{"formula": "Lu2CoGe2", "sg": "C2/m", "xc": "PBEsol, quasi-harmonic to first order", "orientationally averaged linear TEC α at room temperature (GGA-PBEsol) [ppm/K]": 10.4, "average αL (PBEsol, 300–1000 K) [ppm/K]": 10.9, "mode-averaged Grüneisen parameter at room temperature calculated with the PBEsol functional": 1.52, "PBEsol thermal pressure coefficient at room temperature [MPa/K]": 3.40}
{"formula": "Zn₂InGaO₅", "sg": "P6₃/mmc", "xc": "r²SCAN, harmonic", "one-dimensional root-mean-square displacement of indium at 298 K from r2SCAN [Å]": 0.0677}